Computed values

| Crystal | Symmetry | System | Theory | Result | measured |
|---|---|---|---|---|---|
| Ga2AlSb3 | I-4m2, tetragonal | (001) plane strained biaxially by -3% | DFT-PBEsol | lowest zone-center optical phonon frequency (negative if imaginary) 47.94 cm⁻¹ | - |
| C15 HfNi2 | Fd-3m, cubic | - | DFT-r2SCAN | lowest zone-center optical phonon frequency (negative if imaginary) 92.38 cm⁻¹ | - |
| HfWTi2O8 | Cmmm, orthorhombic | - | PET-OMat-S (machine-learned potential) | lowest zone-center optical phonon frequency (negative if imaginary) -289.1 cm⁻¹ | - |
| Al2AsSb | Pmn2_1, orthorhombic | under uniaxial strain of -4.5% in the [010] direction, other dimensions fixed | DFT-PBEsol | lowest zone-center optical phonon frequency (negative if imaginary) 49.27 cm⁻¹ | - |
| cubic CsO4Cl | F-43m, cubic | under uniaxial strain of +1% in the [110] direction, other dimensions fixed | DFT-PBE | lowest zone-center optical phonon frequency (negative if imaginary) 15.44 cm⁻¹; mean electronic dielectric constant ε∞ 2.078; directionally averaged long-wavelength refractive index 1.441 | unstrained CsO4Cl (Pnma): refractive index 1.479 (at 589 nm) |
| TaNbP2 | Imm2 | - | PET-MAD-S 1.6+D3(BJ) (machine-learned potential) | lowest zone-center optical phonon frequency (negative if imaginary) 151.0 cm⁻¹ | - |
| PdReS4 | Imma, orthorhombic | - | PET-OMat-S (machine-learned potential) | lowest zone-center optical phonon frequency (negative if imaginary) -113.7 cm⁻¹ | - |
| tungsten disulfide | - | 2D slab | rSCAN | lowest zone-center optical phonon frequency (negative if imaginary) 295.9 cm⁻¹ | - |
| wurtzite SiGe | P63mc | -0.75% uniaxial strain along [1-100] | PET-MAD-S 1.6 (machine-learned potential) | lowest zone-center optical phonon frequency (negative if imaginary) 81.96 cm⁻¹ | - |
| ZrTa4C5 | R-3m, rhombohedral | - | PET-MAD-S 1.6 (machine-learned potential) | lowest zone-center optical phonon frequency (negative if imaginary) 74.67 cm⁻¹ | - |
| Ce2ZrSe6 | P-3m1, trigonal | - | DFT (LDA) | lowest zone-center optical phonon frequency (negative if imaginary) 29.51 cm⁻¹ | - |
| ThCr2Si2-type YIr2Si2 | - | at a pressure of 3 GPa | SevenNet-0 (machine-learned potential) | lowest zone-center optical phonon frequency (negative if imaginary) 98.78 cm⁻¹ | - |